formula & case & method & remark & result \\
\hline
O vacancy near the interface of amorphous Al$_2$O$_3$ on one-layer MoS$_2$ & d = 1.5 Å from interface 1 into a-Al$_2$O$_3$, local coordination 3 × Al & HSE06+D3(BJ) & one site in one model; one charge is only metastable; a charge may be bound only by the small cell; this method missed its lab check & Fermi level at the +1/0 charge-state crossover, relative to the monolayer MoS$_2$ VBM 2.23 eV; (+1/0) charge transition level relative to the monolayer MoS$_2$ CBM, measured downward -0.11 eV; Fermi level above the amorphous Al$_2$O$_3$ VBM at which charge states +1 and 0 have equal formation energy 2.84 eV; (+1/0) charge transition level below the CBM of amorphous Al$_2$O$_3$ 2.60 eV \\
extra hydrogen atom in an interstitial position near the boundary between SiO$_2$ (amorphous) and MoS$_2$ (monolayer) & 0.4 Å into monolayer MoS$_2$ from interface 1, bonded to 1 O in charge state +1 and to 1 S in charge state -1 & r²SCAN+rVV10 & one site in one model; the same calculation in HSE06 missed its lab check & Fermi level at the 0/-1 charge-state crossover, relative to the monolayer MoS$_2$ VBM 1.61 eV \\
S-on-O substitution near the interface between an amorphous HfO$_2$ overlayer and a MoS$_2$ monolayer & d = 0.9 Å from interface 2 into a-HfO$_2$, local coordination 3 × Hf & TASK & one site in one model; a nearby site is lower; a lower state of another sort isn't counted; includes a wider rearrangement of the stack; not converged with the cell's size; an unsure charge correction; the same calculation in HSE06 missed its lab check & Fermi level at the +6/+2 charge-state crossover, relative to the monolayer MoS$_2$ VBM 1.20 eV \\